{"formula": "Im-3m Nb(110) on R-3 CaPdF6(01-12)", "xc": "r²SCAN+rVV10", "shortest distance across [Å]": 2.01, "interface dipole [eV]": -2.69}